DFT results

| crystal | system | method | remark | Cu 2p3/2 core-level binding energy (CLBE, Fermi-level reference, aligned to one measured peak) [eV] | E_B(Cu 2p3/2) − E_B(substrate Cu 2p3/2) [eV] | initial-state Cu 2p3/2 chemical shift referenced to the substrate signal [eV] | Cu 2p3/2 XPS shift due to final-state effects, measured from the substrate's own peak [eV] |
|---|---|---|---|---|---|---|---|
| pristine Cu(111) | surface Cu atom (bonded to 9 Cu, and to I of the adsorbate; level with the adsorbate-free surface's top heavy atom; one of 3 alike) beside intact adsorbed CF3I, 1.14 nm⁻² coverage | r2SCAN ΔSCF on r2SCAN+rVV10 geometries | its lab check passed, but had no case like this | 932.74 | -0.07 | -0.16 | 0.09 |